| compound | symmetry | case | functional | remark | Seebeck coefficient at 600 K and a carrier concentration of 1e+18 cm⁻³ [uV/K] | Seebeck coefficient at 600 K and a carrier concentration of 1e+19 cm⁻³ [uV/K] | Seebeck coefficient at 600 K and a carrier concentration of 1e+20 cm⁻³ [uV/K] | Seebeck coefficient at 600 K and a carrier concentration of 1e+21 cm⁻³ [uV/K] |
|---|---|---|---|---|---|---|---|---|
| orthorhombic tantalum dioxide | Pbca | positive charge carriers (holes) | r2SCAN + SOC | The undoped crystal's own electrons and holes change the coefficient by 10 μV/K or more up to 10²¹ per cm³ at 300 K, up to 10²¹ at 600 K and up to 10²¹ at 900 K, and the second set's often at heavier doping and lower temperature too. Those values, of which some even have their sign reversed, hang on the overlap, and on giving electrons and holes the same relaxation time. r2SCAN can close a real gap. HSE06 gives these bands a gap of 0.45 eV | -38 | -36 | -11 | 133 |
| monoclinic potassium cyanamide | C2/m | CB electrons | r2SCAN + SOC | - | -539 | -342 | -159 | -44 |
| monoclinic La2 S6 Sc1 Y1 | P2$_1$/c | CB electrons | r2SCAN + SOC | - | -708 | -510 | -318 | -154 |
| trigonal Ag1 B2 Cu1 F8 | P-3m1 | CB electrons | HSE06 + SOC | - | -534 | -337 | -155 | -41 |